p(2×2)-reconstructed Ge(100) slab (initially adsorbate-free, tilted dimers) with HF added at an areal density of 6.3 nm⁻², recoil ejection of HF from the surface, kick to the intact HF along +normal (outward), no covalent anchoring, F topmost atom, cell area 1.28 nm², 0 K | r2SCAN molecular dynamics (remark: this method missed its lab check on differences between elements' cohesive energies; may be off, as the trajectory didn't conserve energy well; the threshold for a recoil of one of its atoms alone could be quite different) | min. recoil energy required for ejection: 1.36 eV | recoil-threshold to frozen-atom-removal energy ratio: 1.16
GaAs, W_Ga, charge 0, spin 1/2, about D2d symmetry, nucleus: W with 4 As at 2.45 Å, part of the defect and with the most spin | DD-PBE0 on HSE06 geometries (remark: the ground state is unsure) | Voronoi atomic spin population ρ: 0.766 electrons
N interstitial near the SiO2/Si3N4 interface, 1.7 Å into the amorphous SiO2 from interface 1, bonded to 3 Si at charge +1, bonded to 2 Si at charge -3, Fermi level at the VBM of amorphous Si3N4, against N2 molecules | HISS (remark: one site in one model; includes a wider rearrangement of the stack; the defect moves or rebonds away from this site; not converged with the cell's size; its depth differs with its charge; not checked against measurements) | E^f (q = -2): 7.84 eV | E^f (q = -3): 10.19 eV
BF3 adsorbed on chlorinated rutile TiO2(110) with 2.6 terminal and 2.6 bridging Cl per nm², intact molecule, surface coverage 0.87 nm^-2 | rev-vdW-DF2//r2SCAN+rVV10 (remark: not checked against measurements; depends on the slab's thickness) | adsorbate binding energy E_b (more negative = stronger binding): -0.55 eV